Simulation summary

tetragonal Cu2Zr3Hf (P4/mmm) | r2SCAN meta-GGA | ε″ (interband, 3 eV): 12 | ε″ (interband, 5 eV): 9.5
monoclinic Sn3PdCa2 (Cm) | r2SCAN meta-GGA | ε″ (interband, 3 eV): 14 | ε″ (interband, 5 eV): 5.5
monoclinic Ga8Ni3Y3 (C2/m) | r2SCAN meta-GGA | ε″ (interband, 3 eV): 17 | ε″ (interband, 5 eV): 9.0
orthorhombic Ni2MgLa2 (Immm) | r2SCAN meta-GGA | ε″ (interband, 3 eV): 12 | ε″ (interband, 5 eV): 4.6
monoclinic AlNb (P21/m) | r2SCAN meta-GGA | ε″ (interband, 3 eV): 21 | ε″ (interband, 5 eV): 9.4
hexagonal Al3PtSc2 (P63/mmc) | r2SCAN meta-GGA | ε″ (interband, 0.5 eV): 55 | ε″ (interband, 0.75 eV): 47 | ε″ (interband, 1 eV): 28 | ε″ (interband, 1.25 eV): 24 | ε″ (interband, 1.5 eV): 25 | ε″ (interband, 2 eV): 20
Sc2IrAl (P4/mmm) | r2SCAN meta-GGA | ε″ (interband, 0.5 eV): 16 | ε″ (interband, 0.75 eV): 12 | ε″ (interband, 1 eV): 15 | ε″ (interband, 1.25 eV): 18 | ε″ (interband, 1.5 eV): 21 | ε″ (interband, 2 eV): 23
tetragonal AlZnHf6 (P4/mmm) | r2SCAN meta-GGA | ε″ (interband, 0.5 eV): 70 | ε″ (interband, 0.75 eV): 52 | ε″ (interband, 1 eV): 55 | ε″ (interband, 1.25 eV): 46 | ε″ (interband, 1.5 eV): 34 | ε″ (interband, 2 eV): 27
cubic Rh6La2P (Fm-3m) | r2SCAN meta-GGA | ε″ (interband, 3 eV): 17 | ε″ (interband, 5 eV): 12
Cu6GeSi (P4/mmm) | r2SCAN meta-GGA | ε″ (interband, 0.5 eV): 23 | ε″ (interband, 0.75 eV): 20 | ε″ (interband, 1 eV): 28 | ε″ (interband, 1.25 eV): 31 | ε″ (interband, 1.5 eV): 21 | ε″ (interband, 2 eV): 5.4
monoclinic Zn7Ni4Y3 (C2/m) | r2SCAN meta-GGA | ε″ (interband, 3 eV): 11 | ε″ (interband, 5 eV): 5.4
triclinic CuBr3 (P-1) | r2SCAN+rVV10 | ε″ (interband, 3 eV): 2.7 | ε″ (interband, 5 eV): 0.46
Hf2NiP (P21/m) | r2SCAN meta-GGA | ε″ (interband, 0.5 eV): 57 | ε″ (interband, 0.75 eV): 50 | ε″ (interband, 1 eV): 34 | ε″ (interband, 1.25 eV): 22 | ε″ (interband, 1.5 eV): 16 | ε″ (interband, 2 eV): 14
rhombohedral La2PS (R-3m) | r2SCAN+rVV10 | ε″ (interband, 0.5 eV): 1.5 | ε″ (interband, 0.75 eV): 0.75 | ε″ (interband, 1 eV): 0.34 | ε″ (interband, 1.25 eV): 0.18 | ε″ (interband, 1.5 eV): 0.17 | ε″ (interband, 2 eV): 0.54
orthorhombic Pd3Rh3Ta2 (Pmmm) | r2SCAN meta-GGA | ε″ (interband, 3 eV): 33 | ε″ (interband, 5 eV): 9.2
orthorhombic Al4NiLa (Cmcm) | r2SCAN meta-GGA | ε″ (interband, 0.5 eV): 68 | ε″ (interband, 0.75 eV): 45 | ε″ (interband, 1 eV): 34 | ε″ (interband, 1.25 eV): 31 | ε″ (interband, 1.5 eV): 28 | ε″ (interband, 2 eV): 24